{"compound": "tetragonal Co₅AlSi₄", "space_group": "P4/mmm, #123", "method": "r2SCAN", "density of states within about 0.2 eV of the Fermi level [states/eV per atom]": 0.144, "largest spin moment on one atom [μB]": 0.906}
{"compound": "hexagonal Y₃RhAgPdGa₃", "space_group": "P-6, #174", "system": "-1.5% [11-20] uniaxial strain", "method": "WC", "density of states within about 0.2 eV of the Fermi level [states/eV per atom]": 0.812}
{"compound": "monoclinic Cu₄HfZrSe₆", "space_group": "Pm, #6", "system": "+1.6% [010] uniaxial strain", "method": "LDA", "calculated smallest direct gap [eV]": 0.414}
{"compound": "monoclinic BaSeP₂O₈", "space_group": "C2/m, #12", "system": "-4.5% equibiaxial strain in (001), other strain components zero", "method": "HSE06", "mean distance to the nearest neighbour [Å]": 1.650, "shortest distance from P to its first shell of neighbours [Å]": 1.501, "longest distance from P to its first shell of neighbours [Å]": 1.539}
{"compound": "orthorhombic ScInO₃", "space_group": "Pmn2₁, #31", "system": "fixed YScO₃ cell", "method": "HSE06", "electron effective mass [electron masses]": 0.34}
{"compound": "tetragonal Rh₂CoSb", "method": "RPA@PBEsol", "remark": "doubtful: it includes the strain energy of another functional's geometry", "formation energy [eV per atom]": -0.25}
{"compound": "trigonal Sb₂SSe₂", "space_group": "P-3m1, #164", "method": "rev-vdW-DF2", "volume [Å³ per atom]": 26.7}
{"compound": "Zr4TaN4", "space_group": "I4/m", "method": "PBEsol", "formation energy [eV per atom]": -1.71}